{"compound": "ferroelectric lithium metatantalate", "space_group": "No. 161", "system": "Nb atom occupying a Li lattice site (NbLi)", "method": "hybrid DFT (HSE06)", "remark": "less sure for a partly filled d or f shell; a charge may not be stable; the host's gap is unsure", "ε(+3/+2) − Ev [eV]": 4.27, "Ec − ε(+3/+2) [eV]": 1.15, "ε(+2/+1) − Ev [eV]": 4.43, "Ec − ε(+2/+1) [eV]": 0.99, "ε(+1/0) − Ev [eV]": 4.59, "Ec − ε(+1/0) [eV]": 0.84}
{"compound": "beta-Si3N4", "space_group": "P63/m", "system": "Mg on Si's site next to Si on N's site, on the N site with 3 Si neighbours at a mean 1.73 Å, net spin 1 μB at charge +2 and 0 μB at charge +1, in a metastable form at charge +2", "method": "hybrid DFT (HSE06)", "ε(+2/+1) − Ev [eV]": 1.46, "Ec − ε(+2/+1) [eV]": 4.31}
{"compound": "MgZn3Se4", "space_group": "P-43m", "system": "Sn on Mg's site, an ordered alloy", "method": "DD-RSH-CAM", "ε(+2/+1) − Ev [eV]": 1.88, "Ec − ε(+2/+1) [eV]": 1.50, "ε(+1/0) − Ev [eV]": 2.16, "Ec − ε(+1/0) [eV]": 1.21}
{"compound": "low quartz (silicon(IV) oxide)", "system": "S atom occupying an O lattice site (SO)", "method": "G₀W₀@r2SCAN + r2SCAN relaxation energies", "remark": "an unsure finite-size correction; the carriers may be the host's own; a charge may not be stable; the host's gap may be too narrow; not converged with the cell's size; not checked against measurements", "ε(+2/+1) − Ev [eV]": 1.55}
{"compound": "MgZnSe₂", "space_group": "No. 115", "system": "H atom occupying a Se lattice site (HSe), atomically ordered alloy", "method": "hybrid DFT (HSE06)", "remark": "the host's gap may be too narrow; this method missed its lab check", "ε(+1/-1) − Ev [eV]": 2.51, "Ec − ε(+1/-1) [eV]": 0.43}
{"compound": "magnesium aluminium oxide spinel", "space_group": "No. 227", "system": "Fe at an interstitial site (Feᵢ)", "method": "r2SCAN with HSE06 band edges", "remark": "a lower state may be missing; less sure for a partly filled d or f shell; a charge may not be stable; an unsure finite-size correction; the carriers may be the host's own; the host's gap may be too narrow", "ε(+4/+3) − Ev [eV]": 0.29, "Ec − ε(+4/+3) [eV]": 6.90}
{"compound": "diamond cubic Si", "space_group": "Fd-3m", "system": "N on Si's site next to Sn on Si's site, net spin 0 μB at charge +1 and 1 μB at charge 0", "method": "hybrid DFT (HSE06)", "ε(+1/0) − Ev [eV]": 0.70, "Ec − ε(+1/0) [eV]": 0.44}
{"compound": "zinc blende indium monophosphide", "system": "antisite P on the In sublattice (PIn), total magnetic moment 0 μB for q = +2 and 1 μB for q = +1", "method": "hybrid DFT (HSE06)", "ε(+2/+1) − Ev [eV]": 0.99, "Ec − ε(+2/+1) [eV]": 0.36}
{"compound": "baddeleyite-type hafnium dioxide", "system": "S–vacancy complex (SO–VO), 3-fold Hf-coordinated O site (mean distance 2.08 Å) and 3-fold Hf-coordinated O site (mean distance 2.08 Å), total magnetic moment 0 μB for q = +2 and 1 μB for q = +1, metastable configuration for q = +1", "method": "DFT (r2SCAN)", "remark": "it has rearranged away from the named sites; this method missed its lab check", "ε(+2/+1) − Ev [eV]": 3.55, "Ec − ε(+2/+1) [eV]": 1.03}
{"compound": "m-zirconium oxide", "system": "Sc–H complex (Sc_Zr–Hᵢ), most favourable atomic arrangement for each defect charge", "method": "DFT (r2SCAN)", "remark": "the pair may not be bound; not checked against measurements", "ε(0/-2) − Ev [eV]": 3.50, "pressure derivative of the (0/-2) level position above the valence-band maximum [meV/GPa]": 22, "shift per unit pressure of the (0/-2) trap depth measured from the conduction band edge, EC − ET [meV/GPa]": -21}
{"compound": "Al₄Sb₃As", "space_group": "No. 215", "system": "Re atom occupying an Al lattice site (ReAl), atomically ordered alloy", "method": "DD-RSH-CAM", "remark": "spin-orbit coupling matters here, and is left out; less sure for a partly filled d or f shell", "ε(+1/0) − Ev [eV]": 0.44, "Ec − ε(+1/0) [eV]": 1.03, "ε(0/-1) − Ev [eV]": 0.99, "Ec − ε(0/-1) [eV]": 0.48}
{"compound": "Al₈SbAs₇", "space_group": "No. 216", "system": "Ta atom occupying an Al lattice site (TaAl), ordered-alloy host, Wyckoff position 16e, coordinated by 4 As atoms (mean bond length 2.48 Å)", "method": "DD-RSH-CAM", "remark": "spin-orbit coupling matters here, and is left out; less sure for a partly filled d or f shell; a charge may not be stable", "ε(+2/+1) − Ev [eV]": 0.18, "Ec − ε(+2/+1) [eV]": 1.61}
{"compound": "tetragonal rutile tin(IV) oxide", "system": "Ni atom occupying a Sn lattice site (NiSn), total magnetic moment 3 μB for q = -1 and 2 μB for q = -2", "method": "HISS", "remark": "the spin is unsure; this method missed its lab check", "ε(-1/-2) − Ev [eV]": 2.22, "Ec − ε(-1/-2) [eV]": 1.83}
{"compound": "alpha-germanium", "system": "substitutional Pt impurity (PtGe), most favourable atomic arrangement for each defect charge", "method": "DD-r2SCAN", "remark": "the spin is unsure", "ε(0/-1) − Ev [eV]": 0.45, "pressure derivative of the (0/-1) level position above the valence-band maximum [meV/GPa]": 9, "shift per unit pressure of the (0/-1) trap depth measured from the conduction band edge, EC − ET [meV/GPa]": 40, "measured": "Ge (Fd-3m): defect level above the valence band = 0.04 eV (for Pt, acceptor)"}
{"compound": "tungstenite (tungsten(IV) sulfide)", "space_group": "No. 194", "system": "Au atom occupying a W lattice site (AuW)", "method": "r2SCAN+rVV10 with HSE06 band edges", "remark": "spin-orbit coupling matters here, and is left out; less sure for a partly filled d or f shell", "ε(+1/0) − Ev [eV]": 0.24}
{"compound": "InAl₃P₄", "space_group": "No. 215", "system": "Pd atom occupying an In lattice site (PdIn), atomically ordered alloy", "method": "DD-RSH-CAM", "remark": "less sure for a partly filled d or f shell", "ε(+1/0) − Ev [eV]": 0.41, "Ec − ε(+1/0) [eV]": 2.14, "ε(0/-1) − Ev [eV]": 1.14, "Ec − ε(0/-1) [eV]": 1.41, "ε(-1/-2) − Ev [eV]": 1.95, "Ec − ε(-1/-2) [eV]": 0.60}
{"compound": "cubic diamond (carbon)", "system": "S–H complex (S_C–Hᵢ), most favourable atomic arrangement for each defect charge", "method": "DFT (r2SCAN)", "remark": "one charge would lose its carrier to a band", "ε(0/-1) − Ev [eV]": 4.58, "pressure derivative of the (0/-1) level position above the valence-band maximum [meV/GPa]": 6, "shift per unit pressure of the (0/-1) trap depth measured from the conduction band edge, EC − ET [meV/GPa]": -1}
{"compound": "Ga7AlAs8", "space_group": "F-43m", "system": "Ag on Al's site, an ordered alloy", "method": "DD-RSH-CAM", "remark": "spin-orbit coupling matters here, and is left out; may be too deep; less sure for a partly filled d or f shell; a charge may not be stable; a less sure level", "ε(0/-1) − Ev [eV]": 0.55, "Ec − ε(0/-1) [eV]": 1.15, "ε(-1/-2) − Ev [eV]": 0.77, "Ec − ε(-1/-2) [eV]": 0.94}
{"compound": "sapphire (aluminium oxide)", "system": "Hf–Zn complex (HfAl–ZnAl), most favourable atomic arrangement for each defect charge", "method": "hybrid DFT (HSE06)", "remark": "not checked against measurements", "ε(+1/0) − Ev [eV]": 0.42, "pressure derivative of the (+1/0) level position above the valence-band maximum [meV/GPa]": 4, "shift per unit pressure of the (+1/0) trap depth measured from the conduction band edge, EC − ET [meV/GPa]": 47}
{"compound": "luzonite Ga₃AlAs₄", "system": "Mg atom occupying a Ga lattice site (MgGa), atomically ordered alloy", "method": "r2SCAN with HSE06 band edges + a hydrogenic model with r2SCAN's band mass", "remark": "this method missed its lab check", "ε(0/-1) − Ev [eV]": 0.04, "Ec − ε(0/-1) [eV]": 1.63}
{"compound": "zinc-blende GaP", "space_group": "F-43m", "system": "interstitial B", "method": "DD-RSH-CAM", "remark": "a lower state may be missing; this method missed its lab check", "ε(+1/-1) − Ev [eV]": 1.50, "Ec − ε(+1/-1) [eV]": 0.81}
{"compound": "Al₇BN₈", "space_group": "No. 8", "system": "Nb atom occupying an Al lattice site (NbAl), ordered alloy, Wyckoff position 4b, coordinated by 4 N at an average distance of 1.90 Å", "method": "r2SCAN with HSE06 band edges", "remark": "less sure for a partly filled d or f shell; the carriers may be the host's own; a charge may not be stable; the host's gap may be too narrow", "ε(-1/-2) − Ev [eV]": 4.68, "Ec − ε(-1/-2) [eV]": 0.40}
{"compound": "Ge4Se3S", "space_group": "P-1", "system": "interstitial O, an ordered alloy", "method": "hybrid DFT (HSE06)", "remark": "a lower state may be missing; this method missed its lab check", "ε(0/-2) − Ev [eV]": 1.05, "Ec − ε(0/-2) [eV]": 0.41}
{"compound": "As_ad on free-standing ML 2H-MoS₂", "method": "hybrid DFT (HSE06)", "remark": "the same atoms are lower as another defect; a charge is only barely stable; such values missed their lab check", "ε(0/-1) − Ev [eV]": 2.16, "Ec − ε(0/-1) [eV]": 0.06, "(0/-1) charge transition level relative to the vacuum level [eV]": -4.21}